TiS₂–WSe₂ monolayer interface; r2SCAN+rVV10 with HSE06 band edges (remark: this method failed a lab check: a barrier's change between two contacts, against spectra); n-type SBH: 1.872 eV; p-type SBH: -0.123 eV
TiZn₂ on top of GaN(0001); r2SCAN meta-GGA; specific interfacial energy: 0.28 J m-2
Ga on top of c-BN(110); r2SCAN with HSE06 band edges (remark: this method failed its lab check); n-type SBH: 2.27 eV; p-type SBH: 3.51 eV
Cu as an interstitial at the interface of C54-TiSi2(111) on Si(001), 1.12×10¹⁴ per cm²; HSE06 hybrid DFT (remark: another sort of site lies lower; an idealized interface; the same calculation in r2SCAN failed its lab check); energy change on moving from the main interface site to an interstitial site in the bulk of silicon: 1.67 eV; energy of the interstitial configuration at the interface, measured from the primary interface site: 0.00 eV; ΔE(X_Ti, layer 2 of C54-TiSi₂), referenced to the main interface site: -0.68 eV; ΔE of the interstitial in bulk C54 TiSi₂, referenced to the main interface site: 1.96 eV
NbGe₂ on top of 4H-SiC(000-1); r2SCAN meta-GGA; specific interfacial energy: 1.94 J m-2
P-62m Pd2Si(11-21) on R-3m LiCoO2(0001); r2SCAN+rVV10; shortest interfacial contact distance: 2.74 Å; interface dipole: 2.79 eV
P6/mmm TaB2(0001) on 4H SiC(0001)A; r2SCAN+rVV10; shortest interfacial contact distance: 2.29 Å; interface dipole: 1.24 eV
crystalline MoNbN2 on amorphous ZrO2 with 7 O/nm² between them; r2SCAN meta-GGA (remark: a learned potential made the glass); vacuum work function of the separated metal slab: 6.176 eV